compound	symmetry	system	theory	remark	result
the reaction Al(CH3)2* → Al(CH3)* + CH3* on Mo(321)	-	-	harmonic transition-state theory on optB88-vdW//rev-vdW-DF2	the same calculation in rev-vdW-DF2 missed its lab check on barriers	log10 of the forward rate constant in s⁻¹ (200 °C) 12.7; log10 of the forward rate constant in s⁻¹ (300 °C) 12.7; log10 of the forward rate constant in s⁻¹ (400 °C) 12.8; log10 of the backward rate constant in s⁻¹ (300 °C, per site at unit coverages) 8.1
Zr(NMe2)4 adsorbed on Si(100)-(2×1), with one F on each dimer atom	-	coverage 0.85 per nm², intact	ωB97M-V//r²SCAN+rVV10	not checked against measurements; at best metastable, as a reacted form is lower in r2SCAN+rVV10	adsorption energy (negative if bound) -1.68 eV
cubic Cu (copper)	Fm-3m, No. 225	(111) cleavage through a layer of substitutional Nb on Cu sites, 4.52 Nb per nm² or 1 per 4 primitive cells of the plane, neutral cell, cut between atomic planes 2.06 Å apart, with Nb in the crystal before cleaving	r2SCAN	-	Bader charge of Nb 1.00 e; shortest Nb-Cu distance 2.527 Å; magnetic moment of Nb 0.50 μB; expansion normal to the sheet 0.22 Å
HfCl4 on the aminated (001) surface of monoclinic HfO2, carrying 3.8 bridging NH2 and 3.8 bridging OH groups per nm²	-	coverage 0.95 per nm², intact	RPA@PBEsol//r²SCAN+rVV10	not checked against measurements; the surface is metastable, as it has a lower form	adsorption energy (negative if bound) -2.16 eV
aqueous-phase H2O2 oxidation of the Si-Si bond in a SiH(GeH3)(SiH3)-SiH3 cluster representing SiGe	-	3 further explicit waters, etchant at 1 mol/L, multistep oxidation	ωB97M-V/SMD//B3LYP-D4	this method missed its lab check	Gibbs energy of the reactant complex relative to the separated reactants (25 °C) 27.8 kJ/mol; Gibbs energy of the first transition state relative to the separated reactants (Si-O forms and 2 H transfers, 25 °C) 107.4 kJ/mol; Gibbs energy of the intermediate relative to the separated reactants (with the bond whole, 25 °C) 106.7 kJ/mol; Gibbs energy of the second transition state relative to the separated reactants (Si-O forms, Si-Si breaks, O-O breaks and H transfer, 25 °C) 134.2 kJ/mol; Gibbs energy of the product complex relative to the separated reactants (25 °C) -450.0 kJ/mol
dissociation of adsorbed SiCH3 into adsorbed CH3 and an adsorbed Si atom on Si-terminated CoSi2(111)	-	-	r²SCAN+rVV10//rev-vdW-DF2	the same calculation in rev-vdW-DF2 missed its lab check	activation barrier from the adsorbed reactant 1.85 eV
CHCHC(CC)CHCHCC* + O* -> CCHC(CC)CHCHCC* + OH* on Ru (0001)	-	-	r²SCAN+rVV10//rev-vdW-DF2	the same calculation in rev-vdW-DF2 missed its lab check	activation barrier from the separately adsorbed reactants 1.48 eV
cubic yttria	Ia-3, No. 206	Al replacing Y, in its lowest form at each charge	HSE06	the supercell may bias an open shell's anisotropy; not checked against measurements	slope of the formation energy with tensile biaxial strain in the (001) plane (charge +1, Fermi level at the valence band top, minimum over orientations) 83 meV/%; slope of the formation energy with tensile biaxial strain in the (001) plane (charge +1, Fermi level at the valence band top, maximum over orientations) 127 meV/%; slope of the formation energy with tensile strain under uniaxial stress along [110] (charge +1, Fermi level at the valence band top, minimum over orientations) 19 meV/%; slope of the formation energy with tensile strain under uniaxial stress along [110] (charge +1, Fermi level at the valence band top, maximum over orientations) 64 meV/%
the reaction CCCC* → 2 C2* on Al/Ir-terminated IrAl(110)	-	-	harmonic transition-state theory on RPBE//rev-vdW-DF2	-	log10 of the forward rate constant in s⁻¹ (200 °C) -1.9; log10 of the forward rate constant in s⁻¹ (300 °C) 0.7; log10 of the forward rate constant in s⁻¹ (400 °C) 2.5; log10 of the backward rate constant in s⁻¹ (300 °C, per site at unit coverages) -4.1
hydroxylated α-Al2O3 (0001) facet with bridge-bonded OH at a surface concentration of 15.3/nm²	-	surface O atom (bonded to H and 2 Al, and to Ga of the adsorbate; donating 2 H bonds to O; 0.1 Å above the adsorbate-free surface's top heavy atom) beside intact adsorbed GaMe3, coverage 0.73 per nm²	HSE06 ΔSCF on r²SCAN+rVV10 geometries	its lab check passed, but had no case like this	core-level O 1s binding energy (from the vacuum level of the adsorbate-free surface, calibrated to one measured line) 535.98 eV; core-level O 1s binding-energy shift (relative to the substrate's own line) 1.82 eV
monoclinic HfZrO4 (HZO)	Pc, No. 7	complex formed by the H interstitial and the H interstitial, polar orthorhombic phase, Hf and Zr in alternate (001) planes, charge -1, spin 1/2, about C1 symmetry, nucleus: H with 1 H at 0.82 Å, 2 Zr at 2.10 to 2.53 Å and 1 Hf at 2.31 Å, part of the defect, 2.1 Å from the atom with the most spin	r²SCAN on HSE06 geometries	this charge is never the stable one	isotropic ¹H hyperfine coupling a 160 MHz; axial ¹H hyperfine coupling b (A∥ = a + 2b) 9.80 MHz; net spin on the atom (in its Voronoi cell) 0.158 electrons
a-SiO2 (4.1 OH/nm²)	-	Si atom (in C4H12NSi; bonded to 2 H and N, and to O of the surface) of the adsorbed product of the step O-H* + SiH2(NEt2)2 → O-SiH2(NEt2)* + HNEt2, coverage 0.69 per nm²	HSE06 ΔSCF on r²SCAN+rVV10 geometries	its lab check passed, but had no case like this; one small patch, and a learned potential made the glass; the surface is metastable, as it has a lower form; the product may have lower forms	core-level Si 2p3/2 binding energy (from the vacuum level of the adsorbate-free surface, calibrated to one measured line) 107.48 eV; core-level Si 2p3/2 binding-energy shift (relative to the substrate's own line) -1.44 eV